Computed values

crystal & symmetry & theory & atomic volume [Å³/atom] \\
\hline
ZrTi4Ir & C2/m, no. 12 & CHGNet 0.3.0 (machine-learned potential) & 17.5 \\